First-principles data

Calculations on a substitutional Zn impurity at the Pb site in PZT 50/50 (Pb2ZrTiO6) [R3m, rhombohedral] (Wyckoff 3a site with 9 O neighbours, mean distance 2.77 Å, chemical potentials set to the elemental phases) with rev-vdW-DF2 with HSE06 band edges (remark: not checked against measurements) yield a formation energy with Fermi level in mid gap of 0.90 eV and a most stable charge with Fermi level in mid gap of 0.00 e. Calculations on interstitial Ni in ZnTe [F-43m] (with the pure elements as reservoirs) with HSE06 (remark: a lower state may be missing; a hybrid suits this metal reservoir poorly; not checked against measurements) yield a formation energy with Fermi level in mid gap of 1.47 eV, a most stable charge with Fermi level in mid gap of 1 e, a formation energy with Fermi level at valence band top (charge +1) of 0.31 eV and a formation energy with Fermi level at valence band top (charge 0) of 1.50 eV. Calculations on a substitutional Sn impurity at the Hf site in ferroelectric orthorhombic hafnium oxide (using elemental reference phases for the atomic chemical potentials) with HSE06 (remark: a hybrid suits this metal reservoir poorly; not checked against measurements) yield a formation energy with Fermi level in mid gap of 6.34 eV, a most stable charge with Fermi level in mid gap of 0.00 e, a formation energy with Fermi level at valence band top (charge 0) of 6.34 eV and a formation energy with Fermi level at valence band top (charge -2) of 15.41 eV. Calculations on a substitutional Mo impurity at the In site in indium aluminum arsenide In3AlAs4 [P-43m, cubic] (atomically ordered alloy, each species in equilibrium with its pure elemental phase) with rev-vdW-DF2 with HSE06 band edges (remark: not checked against measurements) yield a formation energy with Fermi level in mid gap of 2.16 eV and a most stable charge with Fermi level in mid gap of 1 e. With HSE06, we obtain for Si on O's site in ZrO2 [P42/nmc] (with the pure elements as reservoirs) (remark: an unsure finite-size correction; not checked against measurements) a formation energy with Fermi level in mid gap of 0.05 eV, a most stable charge with Fermi level in mid gap of 6 e and a formation energy with Fermi level at valence band top (charge +6) of -17.16 eV. Calculations on Zn on Ta's site in B-Ta2O5 [C2/c] (with the pure elements as reservoirs) with r²SCAN with HSE06 band edges (remark: not checked against measurements) yield a formation energy with Fermi level in mid gap of 7.71 eV and a most stable charge with Fermi level in mid gap of -3 e. Calculations on a substitutional Sb impurity at the Se site in Zn4SeS3 [P-43m, cubic] (atomically ordered alloy, each species in equilibrium with its pure elemental phase) with rev-vdW-DF2 with HSE06 band edges (remark: not checked against measurements) yield a formation energy with Fermi level in mid gap of 2.85 eV and a most stable charge with Fermi level in mid gap of -1 e. With HSE06, we obtain for an interstitial P atom in tungstenite (tungsten disulfide) [P63/mmc, hexagonal] (using elemental reference phases for the atomic chemical potentials) (remark: a lower state may be missing; not checked against measurements) a formation energy with Fermi level in mid gap of 3.13 eV, a most stable charge with Fermi level in mid gap of -1 e, a formation energy with Fermi level at valence band top (charge 0) of 3.77 eV and a formation energy with Fermi level at valence band top (charge -1) of 3.93 eV. Calculations on Ge on Ga's site in zinc-blende GaAs [F-43m] (with the pure elements as reservoirs) with rev-vdW-DF2 with HSE06 band edges (remark: not checked against measurements) yield a formation energy with Fermi level in mid gap of 0.94 eV and a most stable charge with Fermi level in mid gap of 1 e. With rev-vdW-DF2 with HSE06 band edges, we obtain for a substitutional Zn impurity at the Al site in aluminum antimonide (AlSb) (using elemental reference phases for the atomic chemical potentials) (remark: not checked against measurements) a formation energy with Fermi level in mid gap of 0.26 eV and a most stable charge with Fermi level in mid gap of -1 e. Calculations on interstitial Cr in zinc-blende GaP [F-43m] (with the pure elements as reservoirs) with rev-vdW-DF2 with HSE06 band edges (remark: a lower state may be missing; not checked against measurements) yield a formation energy with Fermi level in mid gap of 2.53 eV and a most stable charge with Fermi level in mid gap of 1 e. With rev-vdW-DF2 with HSE06 band edges, we obtain for an interstitial B atom in rhombohedral yttrium oxyfluoride (using elemental reference phases for the atomic chemical potentials) (remark: a lower state may be missing; an unsure finite-size correction; not checked against measurements) a formation energy with Fermi level in mid gap of 2.30 eV and a most stable charge with Fermi level in mid gap of 3 e.